formula  space group  system  theory  remark  result
Hf2Zr2NbN5  R-3m  -  HISS  -  calculated Eg 0.00 eV
Y3Ru2Au  P4/mmm  -  HSE06  -  formation enthalpy -0.64 eV/atom
Ag₄SSeSi₂Te₆Zn₂  P1, No. 1  -  MACE-MPA-0 (machine-learned potential)  -  incompressibility 40 GPa
F  R-3m, No. 166  under an applied pressure of 2 GPa  rVV10  doubtful: two programs disagree under rVV10  average volume per atom 12.3 Å3/atom
MgYCu2  P63/mmc  -  PBEsol  -  average volume per atom 18.1 Å3/atom
Co₆PtRh  P-6m2, No. 187  -  rVV10  -  total magnetic moment per atom 1.40 Bohr magnetons per atom
Hg₈SSe₇  P3m1, No. 156  with the lattice vectors of Cd₈SSe₇  HSE06  -  calculated Eg 0.00 eV
CdMg₂Te₄Zn  I-42m, No. 121  (001) biaxial strain, ε = +2%  PBEsol  -  effective mass of electrons 0.12 m_0
LiNbPt₂  P4/mmm, No. 123  (001) biaxial strain, ε = +2%  PBEsol  -  near-Fermi-level density of states (DOS, window half-width ≈ 0.2 eV) 0.602 states/eV per atom; Fermi velocity averaged over the Fermi surface 5.382 10⁵ m/s; total energy per atom referenced to zero strain 7.929 meV per atom; average in-plane stress (σxx + σyy)/2 (tensile > 0) 4.081 GPa
S₄TeZn₅  I-4, No. 82  -  HSE06  -  unit cell dimension a 8.796 Å; c-axis lattice parameter 5.569 Å; theoretical density 4.491 g/cm3; average nearest-neighbor distance 2.381 Å
HfZrSi4C6  Cm  +2% biaxial strain in the (001) plane, other dimensions held  SevenNet-l3i5 (machine-learned potential)  -  total energy per atom referenced to zero strain 11.97 meV per atom; average in-plane stress (σxx + σyy)/2 (tensile > 0) 7.666 GPa
CKNO  R3m, No. 160  -  DD-RSH-CAM  -  calculated Eg 9.02 eV